First-principles data

gas-phase dissociative ionization e⁻ + Si(iBu)Cl2 → Si(iBu)Cl⁺ + Cl + 2 e⁻ by ωB97M-V//ωB97X-D3(BJ) (remark: not checked against measurements) => 0 K thermochemical threshold energy 11.40 eV
the gas-phase dissociative electron attachment e⁻ + C2H3 → CH2 + CH⁻, parent molecule: vinyl radical by r2SCAN-D4//ωB97X-D3(BJ) (remark: not checked against measurements) => 0 K thermochemical threshold energy 5.58 eV
gas-phase dissociative ionization e⁻ + ZrCp(NMe2) → Zr(NMe2) + Cp⁺ + 2 e⁻ by B2GP-PLYP-D3(BJ)//ωB97X-D3(BJ) (remark: not checked against measurements; a ground state's spin is unsure) => 0 K thermochemical threshold energy 12.75 eV
Ga(O2CH)⁺ + O2CH⁻ channel in the electron-impact ion-pair dissociation of gas-phase Ga(O2CH)2 by r2SCAN-D4//ωB97X-D3(BJ) (remark: not checked against measurements) => 0 K thermochemical threshold energy 8.29 eV
fragmentation of gaseous AsH(NH2) into AsH and NH2⁻ upon electron capture by B2GP-PLYP-D3(BJ)//ωB97X-D3(BJ) (remark: not checked against measurements) => 0 K thermochemical threshold energy 2.06 eV
electron-attachment-induced cleavage of vapor-phase CHFCl into neutral CHCl and the atomic fluorine anion by PBE0-D3(BJ)//ωB97X-D3(BJ) (remark: not checked against measurements; a ground state's spin is unsure) => 0 K thermochemical threshold energy 1.83 eV
electron-attachment-induced cleavage of vapor-phase TaF2(NH2) into neutral TaF(NH2) and the atomic fluorine anion by B2GP-PLYP-D3(BJ)//ωB97X-D3(BJ) (remark: not checked against measurements; a ground state's spin is unsure; spin-contaminated) => 0 K thermochemical threshold energy 3.26 eV
the gas-phase dissociative electron attachment e⁻ + InHBr → InH + Br⁻ by B2GP-PLYP-D3(BJ)//ωB97X-D3(BJ) (remark: not checked against measurements) => 0 K thermochemical threshold energy -1.04 eV
gas-phase dissociative electron attachment e⁻ + PdMe2 → PdMe + CH3⁻ by r2SCAN-D4//ωB97X-D3(BJ) (remark: not checked against measurements) => 0 K thermochemical threshold energy 2.34 eV
gas-phase dissociative electron attachment e⁻ + SiCl(OEt) → SiCl⁻ + OEt by PBE0-D3(BJ)//ωB97X-D3(BJ) (remark: not checked against measurements; a structure keeps a stray imaginary mode) => 0 K thermochemical threshold energy 3.24 eV
gas-phase dissociative ionization e⁻ + Htfac → CF3C(OH)CHCO⁺ + CH3 + 2 e⁻, parent molecule: trifluoroacetylacetone (enol) by B2GP-PLYP-D3(BJ)//ωB97X-D3(BJ) (remark: this method's mean absolute error is over its lab check's limit) => 0 K thermochemical threshold energy 10.62 eV
the gas-phase dissociative ionization e⁻ + CCl2Br2 → CClBr2⁺ + Cl + 2 e⁻ by B2GP-PLYP-D3(BJ)//ωB97X-D3(BJ) (remark: this method's mean absolute error is over its lab check's limit) => 0 K thermochemical threshold energy 10.65 eV
dissociative electron attachment to gas-phase AuCl(N2) yielding Au(N2)⁻ + Cl by CCSD(T)//ωB97X-D3(BJ) (remark: not checked against measurements) => 0 K thermochemical threshold energy 1.73 eV
gas-phase ion-pair formation e⁻ + GaCl2(OMe) → GaCl(OMe)⁺ + Cl⁻ + e⁻ by r2SCAN-D4//ωB97X-D3(BJ) (remark: not checked against measurements) => 0 K thermochemical threshold energy 8.47 eV
gas-phase dissociative electron attachment e⁻ + Si(OMe)3(O2CH) → Si(OMe)2(O2CH) + OCH3⁻ by PBE0-D3(BJ)//ωB97X-D3(BJ) (remark: not checked against measurements) => 0 K thermochemical threshold energy 3.36 eV
gas-phase dissociative electron attachment e⁻ + TaCl2(OMe) → TaCl(OMe)⁻ + Cl by ωB97M-V//ωB97X-D3(BJ) (remark: not checked against measurements; spin-contaminated; a ground state's spin is unsure) => 0 K thermochemical threshold energy 3.86 eV